First-principles data

With r2SCAN+rVV10, we obtain for the reaction O-WF5* + ZnEt2 → O-WEtF4* + ZnEtF (ligand swap with a co-reactant; following O-H* + WF6 → O-WF5* + HF; the grafted W is bonded to one O of the surface) on low-cristobalite SiO₂(101) with 4.9 single silanol groups per square nanometre (cell cross-section 1.63 nm² parallel to the surface) a zero-point energy correction to the activation energy from the adsorbed state of 0.00 eV, a ZPE(TS) − ZPE(separated reactants) of 0.01 eV, a zero-point energy correction to the adsorption energy before reaction of 0.01 eV and a ZPE(separated products) − ZPE(separated reactants) of 0.01 eV.